Simulation summary

1. GaN (gallium nitride), Sc<sub>Ga</sub>–N<sub>i</sub> center, charge +2, spin 1/2, about Cs symmetry, nucleus: Ga with 3 N at 1.87 Å, 2.56 Å from the atom with the most spin: DD-PBE0 on HSE06 geometries (remark: the isotropic part lacks core polarization) isotropic hyperfine parameter a(⁶⁹Ga) 4.67 MHz, ⁶⁹Ga anisotropic hyperfine parameter b (A∥ = a + 2b) 0.33 MHz
2. GaAs (gallium arsenide), Ga<sub>As</sub>–S<sub>As</sub> center, charge +1, spin 1, about Cs symmetry, nucleus: Ga with 4 Ga at 2.39 to 2.52 Å, part of the defect and with the most spin: r2SCAN on HSE06 geometries (remark: the ground state is unsure; the isotropic part lacks core polarization; in a test radical the isotropic part was over 25% off the all-electron value) isotropic hyperfine parameter a(⁶⁹Ga) -118 MHz, ⁶⁹Ga anisotropic hyperfine parameter b (A∥ = a + 2b) -38.9 MHz
3. β-gallium(III) oxide (#12), C<sub>O</sub>–Ti<sub>Ga</sub> center, charge 0, spin 1/2, on the Ga site with 6 O at a mean 2.00 Å and the O site with 3 Ga at a mean 1.87 Å, about Cs symmetry, nucleus: Ga with 3 O at 1.86 to 1.89 Å and 1 C at 1.89 Å, 1.89 Å from the atom with the most spin, mean of 2 alike: HSE06 (remark: this charge is never the stable one; the isotropic part lacks core polarization) isotropic hyperfine parameter a(⁶⁹Ga) -123 MHz, ⁶⁹Ga anisotropic hyperfine parameter b (A∥ = a + 2b) 3.99 MHz
4. rutile titanium dioxide, Ga<sub>Ti</sub>–Vac<sub>O</sub> center, charge +2, spin 1/2, about C1 symmetry, nucleus: Ga with 5 O at 1.84 to 2.02 Å, part of the defect, 2.02 Å from the atom with the most spin: HSE06 (remark: the isotropic part lacks core polarization) isotropic hyperfine parameter a(⁶⁹Ga) -59.6 MHz, ⁶⁹Ga anisotropic hyperfine parameter b (A∥ = a + 2b) -1.76 MHz